DFT results

MoN4RuTi2 (P-6m2, hexagonal)
functional: WC
remark: doubtful: it includes the strain energy of another functional's geometry
formation energy per atom: -0.8 eV/atom